1. ScAgSi in Pnma: r2SCAN mean atomic volume 17.7 A^3/atom
2. CuSn(PO$_{4}$)$_{2}$ in P2$_{1}$/m: r2SCAN mean atomic volume 12.1 A^3/atom
3. TbYO$_{2}$(OH)$_{2}$ in Pm: r2SCAN mean atomic volume 11.1 A^3/atom
4. Cr$_{3}$MnPt$_{12}$ in P4/mmm: r2SCAN mean atomic volume 14.9 A^3/atom
5. AlVO$_{3}$ in P2$_{1}$/m: r2SCAN+U mean atomic volume 10.8 A^3/atom
6. NiIn3 in Cmcm: r2SCAN mean atomic volume 20.0 A^3/atom
7. AcNpO$_{4}$(OH)$_{2}$ in P-1: r2SCAN mean atomic volume 13.8 A^3/atom
8. Cs$_{2}$SnIBrCl$_{2}$ in I4mm: r2SCAN+rVV10 mean atomic volume 40.2 A^3/atom
9. Y$_{3}$Ni$_{2}$Ge$_{4}$ in C2/m: r2SCAN mean atomic volume 19.4 A^3/atom
10. CsMgPdCl$_{6}$ in C2: r2SCAN+rVV10 mean atomic volume 30.0 A^3/atom
11. BaMgZnO$_{3}$ in Cmcm: r2SCAN mean atomic volume 13.4 A^3/atom
12. Zn$_{2}$PaBr$_{8}$ in C2/m: r2SCAN+rVV10 mean atomic volume 36.2 A^3/atom